crystal	case	functional	remark	result
initially bare α-quartz SiO2(0001), closed by siloxane bridges, then modified (added HF: 4.9 per nm²)	recoil ejection of SiF2 from the surface, kick along the outward normal to the group SiF2 as a whole, which has 2 Si-O bonds to the surface and whose Si lies 1.34 Å below the highest atom, 1.44 nm² cell at 0 K, one trajectory after a recoil of 17.77 eV, the departing fragment being the kicked atoms with any ligands that hung on them, less any that have broken away	r2SCAN molecular dynamics	may be off, as the trajectory didn't conserve energy well	force pulling the departing fragment back (at 7.51 fs) 8.30 eV/Å; force pulling the departing fragment back (at 16.42 fs) 9.54 eV/Å; force pulling the departing fragment back (at 25.98 fs) 9.48 eV/Å; force pulling the departing fragment back (at 42.45 fs) 5.25 eV/Å; force pulling the departing fragment back (at 78.45 fs) -0.55 eV/Å; force pulling the departing fragment back (at 153.45 fs) -1.11 eV/Å
non-crystalline HfO₂ bearing 6.7 OH nm⁻², then with F in place of OH at 3.3 nm⁻²	recoil ejection of HfF2 from the surface, Hf at z_top − 1.91 Å (z_top = highest atom), HfF₂ kicked as one unit along the outward normal with its shared ligands, bonded to the surface via 4 Hf-O and 1 F-Hf, A = 1.19 nm², T = 0 K, 13.9 eV recoil, single trajectory, fragment = kicked atoms + ligands that went with them − any that came off	r2SCAN molecular dynamics	may be off, as the trajectory didn't conserve energy well; a learned potential made the glass	force pulling the departing fragment back (at 14.8 fs) 5.50 eV/Å; force pulling the departing fragment back (at 31.3 fs) 6.32 eV/Å; force pulling the departing fragment back (at 50.8 fs) 5.72 eV/Å; force pulling the departing fragment back (at 74.8 fs) 5.22 eV/Å; force pulling the departing fragment back (at 110.8 fs) 3.64 eV/Å; force pulling the departing fragment back (at 175.3 fs) 0.23 eV/Å